CsCl-type IrAl: theory against experiment

### Density
| source | value | notes |
|---|---|---|
| PBEsol | 13.61 g/cm³ | calculated |
| r2SCAN+rVV10 | 13.67 g/cm³ | calculated |
| r2SCAN | 13.58 g/cm³ | calculated |
| PBE | 13.27 g/cm³ | calculated |
| LDA | 13.78 g/cm³ | calculated |
| expt. | 13.709 g/cm³ | X-ray |